Calculated properties

Compound	Symmetry	Case	Method	Remark	γ_surf [J/m2]
(201)-oriented Ga3Fe5Ge2 surface	C2/m	-	r²SCAN	-	0.96
(100)-oriented Nb5Sr2O9 surface	P4/mmm	-	PBEsol	-	1.31
(111)-oriented ordered In0.75Al0.25N surface	Cm	-	r²SCAN	may be polar	1.68
(40-1)-oriented IrTe2 surface	C2/m	-	r²SCAN	-	0.60
(100)-oriented CaTe2O5 surface	P2_1/c	-	r²SCAN+rVV10	-	0.46
(120)-oriented Ga3Pt2Ba surface	Cmcm	-	r²SCAN	-	0.84
(11-20)-oriented InBiSe3 surface	R3m	-	r²SCAN+rVV10	-	0.57
(10-12)-oriented Ti2CSb surface	P6_3/mmc	-	r²SCAN	-	1.38
(107)-oriented Ni4Fe5 surface	I4/mmm	-	r²SCAN	-	2.44
TbLu	P-6m2	(20-23) surface	r²SCAN	-	1.13
(0001)-oriented GaZnNb4C2 surface	P-6m2	-	r²SCAN	-	1.84
(20-23)-oriented Ni3Ti2Ge surface	P6_3/mmc	-	r²SCAN	-	2.17
(40-1)-oriented Mn2Ca2As2O surface	C2/m	-	r²SCAN	-	0.72
(10-10)-oriented AlTi3C2 MAX phase surface	-	-	r²SCAN+rVV10	-	2.40
(151)-oriented Au4YSi2 surface	Cmmm	-	r²SCAN	-	0.99
(0001)-oriented O3-CrNaO2 surface	R-3m	-	r²SCAN+U	-	1.35
(102)-oriented SiC6As2H18Cl4 surface	P2_1/c	-	r²SCAN+rVV10	-	0.14
(10-11)-oriented AlTaHfC surface	P-6m2	-	LDA	-	2.54
KCuSe4	P212121	(012) surface	r²SCAN+rVV10	-	0.35
(100)-oriented PtY4Se3 surface	I4/mmm	-	r²SCAN+rVV10	-	0.86
(001)-oriented Ga2RuNp surface	P2_1/m	-	r²SCAN	-	1.18
(011)-oriented AlTi3N surface	Cmcm	-	LDA	-	2.32
Zr3Ti2Ge3	P63/mcm	(10-10) surface	r²SCAN	-	2.11
(001)-oriented NbGaO4 surface	C2/m	-	r²SCAN	-	0.74